Simulation summary

Formula; Case; Functional; Remark; Isotropic value of the ⁶⁷Zn hyperfine A tensor [MHz]; Principal ⁶⁷Zn HFCC (smallest in magnitude) [MHz]; Intermediate-magnitude principal value of the ⁶⁷Zn hyperfine tensor [MHz]; ⁶⁷Zn hyperfine coupling Azz (largest-magnitude principal value) [MHz]
amorphous In-Ga-Zn oxide (In:Ga:Zn = 1:3:6); "Zn atom (neighbours O at 1.89, 1.95, 1.97 and 1.99 Å; nearest metal In at 2.88 Å; 6.0 Å from the defect) at an O vacancy holding one H (charge 0; as H on metal; the missing O was bonded to 1 Ga and 3 Zn; nearest metals Zn at 1.5 Å, Ga at 2.1 Å, Zn at 2.6 Å, Zn at 3.1 Å and Ga at 3.2 Å)"; LAK on r²SCAN geometries; "not checked against measurements; a learned potential made the glass; the isotropic part lacks core polarization; this form is never the stable one in HSE06"; 9.8; 8.9; 9.2; 11.4
amorphous InGaZnO4 (a-InGaZnO4); "Zn atom (neighbours O at 1.87, 1.99, 1.99 and 2.07 Å; nearest metal Ga at 2.93 Å; 2.57 Å from the defect) at interstitial H (charge 0; as H on metal; nearest metals Zn at 2.0 Å, Ga at 2.5 Å, Zn at 2.6 Å, Ga at 2.8 Å and Ga at 3.2 Å)"; r2SCAN meta-GGA; "a learned potential made the glass; the structure isn't a minimum in HSE06; the isotropic part lacks core polarization; this form is never the stable one in HSE06"; -10.8; -10.4; -10.7; -11.3
amorphous oxide of In and Zn in the atomic ratio 1:3; "Zn atom (neighbours O at 2.02, 2.05, 2.06 and 2.24 Å; H at 1.76 Å; nearest metal Zn at 2.76 Å; 1.76 Å from the defect) at interstitial H (charge 0; as H on metal; nearest metals Zn at 1.7 Å, Zn at 1.8 Å, Zn at 2.5 Å, Zn at 2.8 Å and Zn at 2.8 Å)"; LAK on r²SCAN geometries; "a learned potential made the glass; the structure isn't a minimum in HSE06; the isotropic part lacks core polarization; this form is never the stable one in HSE06"; -34.4; -17.9; -38.3; -47.0
amorphous oxide of Ga and Zn in the atomic ratio 1:2; "Zn atom (neighbours O at 1.95, 2.04, 2.06 and 2.08 Å; nearest metal Zn at 2.92 Å; 4.07 Å from the defect) at an O vacancy holding one H (charge 0; as H on metal; the missing O was bonded to 4 Zn; nearest metals Zn at 1.7 Å, Zn at 2.0 Å, Zn at 2.3 Å, Zn at 2.7 Å and Zn at 3.2 Å)"; HSE06 on r²SCAN geometries; "not checked against measurements; a learned potential made the glass; it may ionize in a larger cell; the isotropic part lacks core polarization; this form is never the stable one in HSE06"; 12.3; 9.1; 12.0; 15.8
amorphous Ga-Zn oxide (Ga:Zn = 1:5); "Zn atom (neighbours O at 1.89, 2.00, 2.01 and 2.05 Å; nearest metal Zn at 2.82 Å; 2.89 Å from the defect) at interstitial H (charge 0; as H on metal; nearest metals Zn at 1.8 Å, Zn at 1.8 Å, Zn at 2.7 Å, Zn at 2.9 Å and Zn at 2.9 Å)"; r2SCAN meta-GGA; "a learned potential made the glass; the isotropic part lacks core polarization; this form is never the stable one in HSE06"; -5.1; -4.6; -5.2; -5.4
amorphous oxide of Ga and Zn in the atomic ratio 1:1; "Zn atom (neighbours O at 1.91, 1.92, 2.01 and 2.02 Å; nearest metal Ga at 2.94 Å; 3.72 Å from the defect) at an O vacancy holding one H (charge 0; as H on metal; the missing O was bonded to 2 Ga and 2 Zn; nearest metals Ga at 1.8 Å, Ga at 1.8 Å, Zn at 2.3 Å, Zn at 2.3 Å and Zn at 3.5 Å)"; HSE06 on r²SCAN geometries; "not checked against measurements; a learned potential made the glass; the isotropic part lacks core polarization; this form is never the stable one in HSE06"; 14.8; 13.9; 14.2; 16.5
amorphous In-Ga-Zn-O (In:Ga:Zn = 1:1:4); "Zn atom (neighbours O at 1.91, 1.98 and 2.06 Å; nearest metal Zn at 2.86 Å; 1.83 Å from the defect) with the most spin in its sphere at an O vacancy (charge +1; the missing O was bonded to 4 Zn; nearest metals Zn at 1.8 Å, Zn at 1.9 Å, Zn at 2.0 Å, Zn at 2.3 Å and Ga at 3.5 Å)"; r2SCAN meta-GGA; "not checked against measurements; a learned potential made the glass; the isotropic part lacks core polarization; this form is never the stable one in HSE06"; 220; 210; 212; 239